Computed values

Calculations on Ru in the Σ = 5 (210) symmetric tilt boundary of fcc Cu, tilt axis [001] (substituting for Cu, 7.0 solute atoms per nm²) with r²SCAN (remark: the functionals differ on the solute's moment) yield a magnetic moment of the Ru solute of 1.27 μB.